Task: estimate the derived from the RPA on the spins' coupling (on r2SCAN+U's orbitals) result for spinel HgCr$_2$O$_4$ (remark: too small to rank the orders).
Answer: RPA energy of the ferromagnetic state relative to the most stable antiparallel order -4 meV per magnetic atom

Q: What does derived from the RPA on the spins' coupling (on r2SCAN+U's orbitals) give for beta-CrAsO$_4$ (remark: too small to rank the orders)?
A: The RPA energy of the ferromagnetic state relative to the most stable antiparallel order is 0.5 meV per magnetic atom.